At the LDA level, a sheet of trigonal ClNZn₂ [No. 156] (4-layer-thick film) (remark: doubtful) shows a work function of 3.5 eV. At the LDA level, the (112̄0) facet of hexagonal MoP [No. 187] (t_film = 8.1 Å) shows a work function of 5.0 eV. According to PBEsol, a (001) film of BaPtSi (around 10 Å in thickness, indices relative to the ordered structure's axes, outermost Pt exchanged for Ga) has a work function of 3.1 eV. At the WC level, the (010) facet of orthorhombic AsNb₂P [No. 44] (t_film = 6.8 Å) shows a work function of 4.5 eV. At the LDA level, the (001) facet of orthorhombic Co₃Cu₂ [No. 71] (t_film = 18.2 Å) shows a work function of 4.6 eV. According to rSCAN, the (001) facet of rock-salt AsIn (t_film = 14.1 Å) has a work function of 4.7 eV. Measurements on AsIn (F-43m) find a work function of 4.55 eV (300 K, photoelectric emission). According to PW91, the (112̄0) facet of hexagonal IrRu [No. 187] (t_film = 5.4 Å) has a work function of 4.5 eV. At the PBEsol level, the (100) surface of ThCo2Sn2 [P4/nmm] (4.4 Å film) shows a work function of 3.9 eV. According to PBEsol, the (110) facet of tetragonal AlNiRuTi [No. 99] (t_film = 8.6 Å) has a work function of 4.6 eV. According to r²SCAN+D3(BJ)-ATM, a sheet of S₄Se₃Sn₂TeTi₂ (remark: doubtful) has a work function of 6.0 eV. At the PBEsol level, the (100) facet of orthorhombic Ge₂NiPd [No. 31] (t_film = 7.1 Å) shows a work function of 4.5 eV. At the PBE level, the (010) facet of monoclinic AlCuNi [No. 8] (t_film = 6.8 Å) shows a work function of 4.4 eV. According to PW91, the (010) surface of Ta3CN2 [Amm2] (9.2 Å film) has a work function of 4.5 eV. According to PBE+D3(BJ), the (100) facet of orthorhombic AuCuSn₂ [No. 58] (t_film = 10.5 Å) has a work function of 4.5 eV. According to PBEsol, the (001) facet of tetragonal N₃Ti₂V [No. 139] (t_film = 12.5 Å) has a work function of 3.2 eV. At the PBEsol level, the (001) facet of fcc Ni (t_film = 5.3 Å) shows a work function of 4.8 eV. In experiments on the (001) surface of Ni (Fm-3m), the work function is 5.22 eV ((001) face).